Compound & Symmetry & Case & Method & Remark & Result \\
\hline
gallium(III) arsenide & - & $\mathrm{P_{Ga}}$ & HSE06 hybrid DFT & spin-orbit coupling matters here, and is left out & transition level above valence band (+2/+1) 0.66 eV; transition level below conduction band (+2/+1) 0.69 eV; transition level above valence band (+1/0) 0.97 eV; transition level below conduction band (+1/0) 0.39 eV \\
arsenic(III) selenide & C2/m, monoclinic & $\mathrm{B_{i}}$ & r²SCAN+rVV10 with HSE06 band edges & a charge may not be stable; a lower state may be missing; this method missed its lab check & transition level above valence band (+3/+1) 0.24 eV; transition level below conduction band (+3/+1) 0.82 eV; transition level above valence band (+1/-3) 0.84 eV; transition level below conduction band (+1/-3) 0.22 eV \\
substitutional Si on the P site in freestanding single-layer black phosphorus & - & - & dielectric-dependent range-separated hybrid r²SCAN & such values missed their lab check & transition level above valence band (0/-1) 1.33 eV; transition level below conduction band (0/-1) 0.82 eV; transition level relative to the vacuum level (0/-1) -4.43 eV \\
monoclinic HfO2 & P21/c & As on O's site, on the 4e site with 3 Hf + 1 O neighbours at a mean 2.19 Å & DD-RSH-CAM & an unsure finite-size correction; this method missed its lab check & transition level above valence band (+5/+3) 2.67 eV; transition level below conduction band (+5/+3) 4.11 eV \\
interstitial Se inside the layer in free-standing monolayer 2H-MoSe2 & - & - & r²SCAN+rVV10+SOC & the same atoms are lower as another defect; such values missed their lab check & transition level above valence band (0/-1) 1.50 eV; transition level below conduction band (0/-1) -0.04 eV; transition level relative to the vacuum level (0/-1) -3.98 eV \\
an adatom of O on free-standing monolayer GeS (puckered) & - & - & HSE06 hybrid DFT & the same atoms are lower as another defect; one charge is never the lowest in HSE06 (negative U); such values missed their lab check & transition level above valence band (0/-1) 2.43 eV; transition level below conduction band (0/-1) 0.03 eV; transition level relative to the vacuum level (0/-1) -3.16 eV \\
substitutional N on the S site in a freestanding pentagonal PdS$_{2}$ monolayer & - & - & r²SCAN+rVV10+SOC & such values missed their lab check & transition level above valence band (+1/0) -0.15 eV; transition level below conduction band (+1/0) 1.56 eV; transition level relative to the vacuum level (+1/0) -5.90 eV; transition level above valence band (0/-1) 1.60 eV; transition level below conduction band (0/-1) -0.19 eV; transition level relative to the vacuum level (0/-1) -4.14 eV \\
rhombohedral yttrium oxyfluoride & - & $\mathrm{Mg_{Y}}$ & HSE06 hybrid DFT & the carriers may be the host's own; a charge may not be stable; the host's gap may be too narrow; not checked against measurements & transition level above valence band (+2/+1) 0.90 eV; transition level below conduction band (+2/+1) 5.73 eV \\
rhombohedral BaTiO3 & R3m & As on O's site & DD-RSH-CAM & this method missed its lab check & transition level above valence band (+3/+1) 3.21 eV; transition level below conduction band (+3/+1) 2.09 eV \\
FeSi-type ruthenium monosilicide & P2$_{1}$3, cubic & $\mathrm{Al_{i}}$ & HSE06 + a hydrogenic model with r²SCAN's band mass & an unsure finite-size correction; a lower state may be missing; spin-orbit coupling matters here, and is left out; a less sure level; a level near a band edge may be too shallow; this method missed its lab check & transition level above valence band (+1/0) 0.74 eV; transition level below conduction band (+1/0) 0.01 eV \\
α-As2Te3 & C2/m & C on As's site, on the 4i site with 3 Te neighbours at a mean 2.67 Å & DD-RSH-CAM & a lower state may be missing; spin-orbit coupling matters here, and is left out; this method missed its lab check & transition level above valence band (+1/0) 0.36 eV; transition level below conduction band (+1/0) 0.24 eV \\
alpha-quartz SiO2 & P3221 & Zn on Si's site, net spin 1 μB at charge +1 and 0 μB at charge 0, in a metastable form at charge +1 & DD-r²SCAN & it has rearranged away from the named sites; the same atoms are lower as another defect & transition level above valence band (+1/0) 2.58 eV; transition level below conduction band (+1/0) 8.00 eV \\